DFT results

According to GGA-PBEsol, tantalum atoms randomly occupying zirconium lattice sites in ZrN (zirconium(III) nitride) (Fm-3m, no. 225) (12.0 defects per 100 lattice sites, i.e. 24% of the Zr sublattice) has a typical nearest-neighbour Ta–Ta separation of 3.14 Å, a typical separation of Ta from its nearest Zr neighbour of 3.15 Å, a typical separation of Ta from its nearest N neighbour of 2.20 Å, a typical nearest-neighbour Zr–Zr separation of 3.17 Å, a typical separation of Zr from its nearest N neighbour of 2.25 Å and a typical nearest-neighbour N–N separation of 3.11 Å.